* RhY₃Si₃ in P1̄, germanium substituting for silicon (Ge_Si) (next to 1 Rh, 1 Si and 7 Y), 1 out of 12: GGA-PBEsol density of states within about 0.4 eV of the Fermi energy 0.591 states/eV per atom
* Pd2Au2Cu in C2/m, Cd substituting for Pd (next to 7 Au, 3 Cu and 2 Pd), 12.5% Cd: AM05 (remark: doubtful: the average over energy may be far from the value at the Fermi level itself, and can even change the other way) density of states within about 0.4 eV of the Fermi energy 0.424 states/eV per atom
* Al₄Ga₂N₃As₃ in P3m1, silicon substituting for arsenic (Si_As) (next to 1 Al and 3 Ga), 1 out of 9: GGA-PBEsol density of states within about 0.4 eV of the Fermi energy 0.131 states/eV per atom
* MgAg3 in C2/m: MVS density of states within about 0.4 eV of the Fermi energy 0.254 states/eV per atom
* Cr₃Ta₄ in Cmmm, niobium substituting for tantalum (Nb_Ta) (15-fold site), 1 out of 16: GGA-PBEsol density of states within about 0.4 eV of the Fermi energy 0.855 states/eV per atom
* AuMg₇ in Fm3̄m, lithium substituting for magnesium (Li_Mg) (next to 12 Mg), 1 out of 56: BEEF-vdW (remark: doubtful) density of states within about 0.4 eV of the Fermi energy 0.480 states/eV per atom
* Ga₂In₃ZnRh₈Ti₂ in I4/mmm: r²SCAN density of states within about 0.4 eV of the Fermi energy 0.424 states/eV per atom, enthalpy of mixing ΔH_mix from the P4/mmm end members TiRh₄Zn₂Ga and TiRh₄In₂Ga -4.843 meV atom⁻¹
* Y₄MgTe₅ in I4/m, neutral yttrium self-interstitial (Yᵢ), 30 atoms/cell: r²SCAN density of states within about 0.4 eV of the Fermi energy 0.554 states/eV per atom